Calculated properties

* bare Ru(0001), reaction Mo(NtBu)2(NMe2)2 → Mo(NtBu)(NMe2)2* + NtBu* (Mo(NtBu)2(NMe2)2 = bis(tert-butylimido)bis(dimethylamido)molybdenum), 1.57 nm² cell: r²SCAN+rVV10 (remark: other bonds change too) Bader charge of the reacting Mo atom at the transition state 1.64 e, Bader charge of the reacting N atom at the transition state -0.94 e